Simulation summary

tetragonal SrTiO3 (space group I4/mcm), Co on Ti's site, charge 0, spin 1/2, about C1 symmetry, nucleus: O with 1 Ti at 1.92 Å, 1 Co at 1.94 Å and 4 Sr at 2.67 to 2.78 Å, 1.94 Å from the atom with the most spin / r2SCAN on HSE06 geometries (remark: some of the distortion may be the host's own) / ¹⁷O quadrupole coupling constant: -4.68 MHz / site spin magnetisation (Voronoi-cell integration): 0.019 electrons
the reactant complex of the gas-phase abstraction Si(CH3)3(N(CH3)2) + Cl → Si(CH3)3(N(CH2)(CH3)) + HCl, doublet / ωB97X-D3(BJ) / S − ΣS(free reactants) at 298 K, 1 bar: -125.6 J/(mol K) / N–Cl bond length (additional bond between the reactants): 2.40 Å / Mayer bond order of the additional N–Cl bond between the two reactants: 0.42 / sum of Hirshfeld charges on the atoms of the first reactant: 0.28 e / spin density summed over the first reactant's atoms: 0.48